Simulation summary

Compound, System, Method, Remark, Log10 of the uptake rate on Ru(0001) over that on SiOCH (250 °C), Log10 of the uptake rate on Ru(0001) over that on SiOCH (350 °C)
"bare Ru(0001) vs. methylated amorphous SiO₂ standing in for SiOCH, σ(Si-CH₃) = 2.8 nm⁻², σ(OH) = 1.4 nm⁻²", "initial uptake of bis(ethylcyclopentadienyl)ruthenium after the inhibitor trimethylamine (100 Pa; a full layer wherever it stays), precursor at 10 Pa", transition-state theory on r²SCAN+rVV10 (no better than guessing on published processes), "this method missed its lab check on sticking probabilities; first steps on ideal surfaces, not a film's selectivity; one patch of a glass that a learned potential made; the slab may have a lower form; this approach missed its lab check on selectivity; uptake on Ru(0001) is rough; uptake on SiOCH may be too high", 11.2, 8.5